Cr4Ta2Si5 (Ibam)
functional: r2SCAN meta-GGA
D_calc: 8.27 g/cm3
formation energy ΔE_cp relative to the most competing phases: -12 meV per atom
cohesive energy of the solid: 5.22 eV per atom
D(E_F): 0.52 per eV per atom

GaLiSiAs2Te (Cc)
functional: r²SCAN+rVV10
D_calc: 4.40 g/cm3
formation energy ΔE_cp relative to the most competing phases: 71 meV per atom
cohesive energy of the solid: 3.44 eV per atom

Ga2Al3SeI9 (R-3)
functional: r2SCAN meta-GGA
D_calc: 3.83 g/cm3
formation energy ΔE_cp relative to the most competing phases: 12 meV per atom
cohesive energy of the solid: 2.72 eV per atom

VNb2O4 (Pnnm)
functional: r²SCAN+U
D_calc: 6.20 g/cm3

TlGeTe2 (P21/c)
functional: r²SCAN+rVV10
D_calc: 6.28 g/cm3
formation energy ΔE_cp relative to the most competing phases: 32 meV per atom
cohesive energy of the solid: 3.03 eV per atom

RbNaAu4 (F-43m)
functional: r2SCAN meta-GGA
D_calc: 11.27 g/cm3
formation energy ΔE_cp relative to the most competing phases: 73 meV per atom
cohesive energy of the solid: 2.85 eV per atom
D(E_F): 0.25 per eV per atom

K2Sn2O3 (I213)
functional: r²SCAN+rVV10
D_calc: 4.26 g/cm3
formation energy ΔE_cp relative to the most competing phases: -50 meV per atom
cohesive energy of the solid: 4.11 eV per atom
lab value: K2Sn2O3 (rhombohedral, R-3m): density = 3.98 g/cm³

Nb2SiTe4 (P21/c)
functional: r²SCAN+rVV10
D_calc: 6.65 g/cm3
formation energy ΔE_cp relative to the most competing phases: -29 meV per atom
cohesive energy of the solid: 4.62 eV per atom

AlSc2O4 (Fd-3m)
functional: r2SCAN meta-GGA
D_calc: 3.85 g/cm3
formation energy ΔE_cp relative to the most competing phases: 153 meV per atom
cohesive energy of the solid: 6.68 eV per atom
D(E_F): 0.23 per eV per atom

MgScB4 (Pmma)
functional: r2SCAN meta-GGA
D_calc: 3.18 g/cm3
formation energy ΔE_cp relative to the most competing phases: -7 meV per atom
cohesive energy of the solid: 5.64 eV per atom
D(E_F): 0.14 per eV per atom

Ti13ScN16 (P4/mmm)
functional: r2SCAN meta-GGA
D_calc: 4.95 g/cm3
formation energy ΔE_cp relative to the most competing phases: 63 meV per atom
cohesive energy of the solid: 6.52 eV per atom
D(E_F): 0.27 per eV per atom

AlHgCsTe3 (C2/c)
functional: r2SCAN meta-GGA
D_calc: 5.28 g/cm3
formation energy ΔE_cp relative to the most competing phases: 7 meV per atom
cohesive energy of the solid: 2.67 eV per atom

ZnCuO2 (C2)
functional: r²SCAN+U
D_calc: 6.79 g/cm3
formation energy ΔE_cp relative to the most competing phases: 107 meV per atom

Sn2Na2O3 (I213)
functional: r2SCAN meta-GGA
D_calc: 4.76 g/cm3
formation energy ΔE_cp relative to the most competing phases: 131 meV per atom
cohesive energy of the solid: 3.97 eV per atom

Ta6Mg3O11 (P-3m1)
functional: r2SCAN meta-GGA
D_calc: 9.38 g/cm3
formation energy ΔE_cp relative to the most competing phases: 6 meV per atom
cohesive energy of the solid: 6.89 eV per atom

Sr3CaO4 (Pm-3m)
functional: r2SCAN meta-GGA
D_calc: 4.64 g/cm3
formation energy ΔE_cp relative to the most competing phases: 38 meV per atom
cohesive energy of the solid: 5.35 eV per atom